Simulation summary

r²SCAN predicts that Cd-doped wurtzite ZnO with Cd on 16.7% of cation sites (stress-free, Zn40Cd8O48 SQS supercell, one configuration) (remark: not checked against measurements) has a static k value perpendicular to the c-axis at fixed strain of 9.41 and a clamped static relative permittivity along the c axis of 10.32.
r2SCAN+rVV10 gives wurtzite Zn0.67Mg0.33O with Al on 4.17% of the cation sites and compensating vacancies on 2.08% of the cation sites (stress-free, one quasi-random Zn29Mg16Al2O48 cell) (remark: not checked against measurements) a static k value perpendicular to the c-axis at fixed strain of 7.23 and a clamped static relative permittivity along the c axis of 8.45.
DFT-LDA predicts that Y-doped wurtzite Al0.75Sc0.25N with Y on 8.33% of cation sites ((0001) layer biaxially strained by -3%, one Al32Sc12Y4N48 quasirandom cell, no configurational averaging) (remark: not checked against measurements) has a static k value perpendicular to the c-axis at fixed strain of 9.91 and a clamped static relative permittivity along the c axis of 12.26.
r²SCAN predicts that wurtzite GaN with La on 8.33% of the cation sites (stress-free, one quasi-random Ga44La4N48 cell) (remark: not checked against measurements) has a static k value perpendicular to the c-axis at fixed strain of 11.20 and a clamped static relative permittivity along the c axis of 12.54.
r2SCAN+rVV10 predicts that wurtzite BeO with Mg on 8.33% of the cation sites (stress-free, one quasi-random Be44Mg4O48 cell) (remark: not checked against measurements) has a static k value perpendicular to the c-axis at fixed strain of 6.95, a clamped static relative permittivity along the c axis of 7.97, an ion-clamped dielectric constant perpendicular to c of 2.94 and an ε_∞,∥ of 3.00.
DFT-LDA gives wurtzite GaN with Li on 8.33% of the cation sites and P on 8.33% of the cation sites (stress-free, one quasi-random Ga40Li4P4N48 cell) (remark: not checked against measurements) a static k value perpendicular to the c-axis at fixed strain of 11.12 and a clamped static relative permittivity along the c axis of 12.96.
HSE gives wurtzite Ga0.75Sc0.25N with Lu on 2.08% of the cation sites (stress-free, one quasi-random Ga35Sc12LuN48 cell) (remark: not checked against measurements) a static k value perpendicular to the c-axis at fixed strain of 10.12 and a clamped static relative permittivity along the c axis of 12.28.
GGA-PBEsol predicts that wurtzite GaN in which Be replaces 18.8% of the cations and 6.25% of the N sites are left vacant for charge compensation (stress-free, Ga39Be9N45 SQS supercell, one configuration) (remark: not checked against measurements) has a static k value perpendicular to the c-axis at fixed strain of 9.70 and a clamped static relative permittivity along the c axis of 10.96.
GGA-PBEsol predicts that Be-Sn co-doped wurtzite GaN with 8.33% Be and 8.33% Sn on the cation sites (stress-free, Ga40Be4Sn4N48 SQS supercell, one configuration) (remark: not checked against measurements) has a static k value perpendicular to the c-axis at fixed strain of 10.76 and a clamped static relative permittivity along the c axis of 12.11.
DFT-LDA gives Ca-Si co-doped wurtzite GaN with 16.7% Ca and 16.7% Si on the cation sites ((0001) layer biaxially strained by -2%, one Ga32Ca8Si8N48 quasirandom cell, no configurational averaging) (remark: not checked against measurements) a static k value perpendicular to the c-axis at fixed strain of 10.36 and a clamped static relative permittivity along the c axis of 11.90.
r²SCAN gives wurtzite AlN with Zn on 25% of the cation sites and Zr on 25% of the cation sites (stress-free, one quasi-random Al24Zn12Zr12N48 cell) a static k value perpendicular to the c-axis at fixed strain of 11.19 and a clamped static relative permittivity along the c axis of 18.51.
r2SCAN+rVV10 gives wurtzite Zn0.67Mg0.33O with Na on 4.17% of the cation sites and compensating vacancies on 2.08% of the O sites (stress-free, one quasi-random Zn30Mg16Na2O47 cell) (remark: not checked against measurements) a static k value perpendicular to the c-axis at fixed strain of 7.10 and a clamped static relative permittivity along the c axis of 8.41.